DFT results

* Al$_{6}$Ga (space group C2/m), neutral Al vacancy (next to 12 Al), simulation box of 35 atoms: PBEsol average DOS within approximately ±0.4 eV of the Fermi level 0.406 states/eV per atom
* F$_{2}$LaN$_{2}$Ta (space group Cmc2$_{1}$): SevenNet-l3i5 (machine-learned potential) bulk modulus K 75 GPa